{"compound": "Cu3Al(100) deposited on GaAs(110)", "method": "r2SCAN+rVV10 with HSE06 band edges", "remark": "this method failed a lab check: a barrier's change between two metals on one substrate", "electron barrier [eV]": 0.64, "hole barrier [eV]": 0.67}
{"compound": "Ir(111) on SrMoO4(001) (scheelite structure)", "method": "r2SCAN+rVV10 with HSE06 band edges", "electron barrier [eV]": 1.38}